Computed values

diamond-cubic Ge [Fd-3m], vacancy of Ge next to interstitial F, at the measured lattice, charge +1; DFT-r2SCAN (remark: such values missed their lab check; one k-point can split like atoms by about 0.3 eV); Ge 2p initial-state CLS (binding-energy scale, perfect-crystal reference) of one atom at a distance of 2.3 Å from the defect centre 0.57 eV; Ge 2p initial-state CLS (binding-energy scale, perfect-crystal reference) of one atom at a distance of 2.5 Å from the defect centre 0.75 eV; Ge 2p core-electron binding energy shift ΔCEBE referenced to defect-free bulk (initial-state model, mean of 2 atoms at a distance of 2.6 Å from the defect centre) 0.31 eV; Ge 2p core-electron binding energy shift ΔCEBE referenced to defect-free bulk (initial-state model, mean of 2 atoms at a distance of 3.7 Å from the defect centre) 0.04 eV; initial-state ΔEB(Ge 2p), defective minus perfect crystal, for a single atom 3.8 Å from the defect centre (lower signed value of 2 site types there) 0.17 eV; initial-state Ge 2p core-level binding energy shift relative to the pristine crystal, averaged over 3 atoms at 3.8 Å from the defect center (higher value of 2 inequivalent site types at that distance) 0.25 eV
zinc-blende Si0.5Ge0.5, tantalum at the silicon position (Ta_Si), chemically ordered alloy, defect charge +1; DFT-r2SCAN (remark: such values missed their lab check; one k-point can split like atoms by about 0.3 eV); Ge 2p core-electron binding energy shift ΔCEBE referenced to defect-free bulk (initial-state model, mean of 2 atoms at a distance of 5.5 Å from the defect centre) 0.51 eV